Calculated properties

crystal & space group & method & theoretical band gap [eV] \\
\hline
cubic perovskite CsHgF₃ & #221 & LDA & 0.43 \\
Ba₂InNbO₆ & #225 & HSEsol & 5.08 \\